Calculated properties

Within DFT (r2SCAN), Ca2TaNbN4 in P2/m is found to have a bulk modulus B of 209 GPa.
Within DFT-PBEsol, Ti2VMo2C4 in P-3m1 is found to have a bulk modulus B of 292 GPa.